Computed values

| Formula | Space group | System | Method | Remark | Result |
|---|---|---|---|---|---|
| trigonal SrIr2O6 | P-31m | - | HSE06 | - | near-Fermi-level density of states (DOS, window half-width ≈ 0.4 eV) 0.151 states/eV per atom; spin polarisation near the Fermi level -98.82 %; largest local spin magnetic moment μ_spin 1.102 μB |
| Co3Si | P63/mmc | Mg substituting for Si, 1 in 6 | HISS | doubtful: the cells may be in different spin or electronic states, so their differences needn't come from the stated change | near-Fermi-level density of states (DOS, window half-width ≈ 0.4 eV) 0.194 states/eV per atom |